Simulation summary

CoFe2Se4 (space group Pban) by r2SCAN → formation energy -0.34 eV per atom
tetragonal LaFeO4 (space group I4_1/amd, No. 141) by r2SCAN → net magnetic moment 0.00 μB per atom
B5Se9Cl3 (space group P1) by r2SCAN+rVV10 → net magnetic moment 0.00 μB per atom
NbOF3 (space group Imm2) by r2SCAN+rVV10 → volume 12.8 Å³ per atom
orthorhombic Cu13Ti5Se16 (space group Pmm2, No. 25) by r2SCAN+rVV10 → density 5.55 g/cm³, energy above competing phases 54 meV/atom, cohesive energy 4.21 eV/atom
cubic Th3Pd3Sb4 (space group I-43d, No. 220) by r2SCAN → formation energy -1.15 eV per atom
Chevrel MgMo6S8 by PBE → density 5.18 g/cm³, energy above competing phases 45 meV/atom, cohesive energy 5.03 eV/atom, states at Fermi level 0.60 per eV per atom
RbNaO (space group P4/nmm) by PBEsol → density 3.90 g/cm³